Simulation summary

tetragonal Mn2Sb
functional: r2SCAN+rVV10
density: 7.01 g/cm³
energy above competing phases: -6 meV/atom
cohesive energy: 3.42 eV/atom
states at Fermi level: 0.56 per eV per atom
experimental value: density 6.99 g/cm³ (tetragonal)

hexagonal ordered Ba0.5Sr0.5Cl2 in P-6
functional: r2SCAN+rVV10
density: 3.79 g/cm³
energy above competing phases: 4 meV/atom
cohesive energy: 4.55 eV/atom

hexagonal SnGaTi6 in P-6m2
functional: PBE
density: 5.72 g/cm³
energy above competing phases: 15 meV/atom
cohesive energy: 4.98 eV/atom
states at Fermi level: 0.74 per eV per atom

La2O2(CN2) in Fmmm
functional: r2SCAN+rVV10
density: 5.25 g/cm³
energy above competing phases: 69 meV/atom
cohesive energy: 6.79 eV/atom

monoclinic Co2NiNa2S4 in C2/m
functional: r2SCAN+rVV10
density: 3.41 g/cm³
energy above competing phases: 131 meV/atom
cohesive energy: 3.91 eV/atom

Ba3LaCrTc3O12 in Pmm2
functional: r2SCAN+U
density: 7.05 g/cm³
energy above competing phases: 29 meV/atom

cubic WLiCsO4 in F-43m
functional: r2SCAN
density: 4.28 g/cm³
energy above competing phases: 6 meV/atom
cohesive energy: 5.50 eV/atom

orthorhombic Nb2AlO6 in Cmmm
functional: r2SCAN+D4
density: 5.34 g/cm³
energy above competing phases: 33 meV/atom

rhombohedral MnPb2Te2I2 in R-3m
functional: r2SCAN+rVV10
density: 6.77 g/cm³
cohesive energy: 3.09 eV/atom

orthorhombic Mn2Li4P3 in C222
functional: r2SCAN
density: 2.63 g/cm³
energy above competing phases: 39 meV/atom
cohesive energy: 3.27 eV/atom
states at Fermi level: 0.21 per eV per atom

tetragonal Sn2Cu6K in P4/mmm
functional: r2SCAN
density: 6.67 g/cm³
energy above competing phases: 93 meV/atom
cohesive energy: 3.41 eV/atom
states at Fermi level: 0.49 per eV per atom

hexagonal BeNi6Si2 in P-62m, no spin
functional: r2SCAN
density: 7.57 g/cm³
cohesive energy: 4.99 eV/atom
states at Fermi level: 0.65 per eV per atom

hexagonal InAu5Pr3 in P63/mcm
functional: r2SCAN
density: 11.70 g/cm³
states at Fermi level: 0.601 per eV per atom

cubic MgCa3 in Pm-3m
functional: PBE
density: 1.65 g/cm³
energy above competing phases: 35 meV/atom
cohesive energy: 1.82 eV/atom
states at Fermi level: 1.32 per eV per atom

monoclinic Sn8Ba3Li4 in C2/m
functional: r2SCAN
density: 5.39 g/cm³
energy above competing phases: -6 meV/atom
cohesive energy: 3.16 eV/atom
states at Fermi level: 0.14 per eV per atom

monoclinic TaTiS4 in P2/m
functional: r2SCAN+rVV10
density: 5.10 g/cm³
energy above competing phases: -5 meV/atom
cohesive energy: 5.63 eV/atom
states at Fermi level: 0.37 per eV per atom

CrO(OH)2 in P1
functional: r2SCAN
density: 3.59 g/cm³
energy above competing phases: 88 meV/atom
cohesive energy: 4.31 eV/atom

Ba2Nb3O9 in Cmmm
functional: r2SCAN
density: 5.88 g/cm³
energy above competing phases: 20 meV/atom
cohesive energy: 6.60 eV/atom
states at Fermi level: 0.19 per eV per atom

trigonal TiHgTe2 in P-3m1
functional: r2SCAN
density: 6.83 g/cm³
energy above competing phases: 31 meV/atom
cohesive energy: 3.01 eV/atom
states at Fermi level: 0.31 per eV per atom

half-Heusler TiPtSn in F-43m
functional: r2SCAN
density: 10.13 g/cm³
energy above competing phases: -257 meV/atom
cohesive energy: 5.45 eV/atom

monoclinic Co3Si4O12 in C2/m
functional: r2SCAN+U
density: 3.61 g/cm³
energy above competing phases: 72 meV/atom

rhombohedral ScNaS2 in R-3m
functional: r2SCAN+rVV10
density: 2.78 g/cm³
energy above competing phases: -176 meV/atom
cohesive energy: 4.91 eV/atom

tetragonal AuMnTe2 in I-42d
functional: r2SCAN
density: 6.96 g/cm³
cohesive energy: 3.04 eV/atom
states at Fermi level: 0.37 per eV per atom

trigonal EuLi2Se2 in P-3m1
functional: r2SCAN+rVV10
density: 4.86 g/cm³
energy above competing phases: 20 meV/atom
cohesive energy: 3.98 eV/atom